First-principles data

In experiments on Li2SiF6 (hexagonal, P321), the density is 2.8 g/cm³. lithium hexafluorosilicate (Li2SiF6) [P-31m] was studied in DFT (r2SCAN), where its calculated density equals 3.20 g cm⁻³, its E_hull (compound itself excluded from the hull) equals 29 meV per atom and its cohesive energy equals 4.81 eV/atom.